Simulation summary

r2SCAN gives ScF3 (10-10) (P6/mmm, No. 191) (terminated by half a layer of ScF, with 2 F beneath, from the bulk band edges) an electron affinity of 3.84 eV.
r2SCAN predicts that AgSbSO2F6 (010) (P21/c, No. 14) (terminated by O (out of SO), with F, F, O, S (out of SO) and 2 F beneath) has a shift of the outer O atoms toward the vacuum, relative to the slab midplane of 0.32 angstrom.
HSE06 predicts that a H interstitial in Ba2Bi2O5 (P21/c, No. 14) has a (+1/-1) CTL above the VBM of 2.62 eV and a (+1/-1) CTL below the CBM of 0.38 eV.
r2SCAN+rVV10 gives MgCdTe2 (001) (P-4m2, No. 115) (terminated by half a layer of Cd, with Te beneath) a surface energy per unit area of 0.46 J m⁻².
HSE06 gives Ba(O2)2 (010) (P21/c, No. 14) (O-terminated, with O and Ba beneath, from the bulk band edges) an ionization potential (IP) of 6.33 eV.
r2SCAN predicts that Sr2CeO4 (010) (Pbam, No. 55) (O-terminated, with Sr beneath) has a tensile surface stress τ averaged over in-plane directions of -0.8 N/m.
r2SCAN with HSE06 band edges predicts that an O atom occupying a P lattice site in Be2Si2As3P (C2, No. 5) has a ZPL energy for electron capture by the +1 charge state of 1.04 eV, a Franck–Condon relaxation energy on electron trapping by the +1 charge state of 0.31 eV, an average vibrational quantum for electron capture by a centre of charge +1 of 34 meV, a lower-bound Huang-Rhys factor for capture of an electron by the defect with charge +1 of 9.2, a configuration-coordinate crossing-point barrier for electron capture by the +1 charge state of 0.44 eV and a PL band maximum ħω_max for radiative capture of a CBM electron in charge state +1 of 0.73 eV.
Measurements on MoN (phase not stated) find a work function of 5.33 eV (capacitor top electrode material). r2SCAN gives δ1-MoN (10-11) (Mo-terminated, with N beneath) a work function φ of 3.78 eV.